With r2SCAN+rVV10, we obtain for SF6/fluorinated m-HfO2(-111) (18.3 F nm⁻²) (coverage 0.76 per nm², intact) (remark: the surface is metastable, as it has a lower form) a closest nonbonded contact between adsorbate F and surface Hf of 3.07 Å and a maximum change in S–F bond length upon adsorption of 0.024 Å.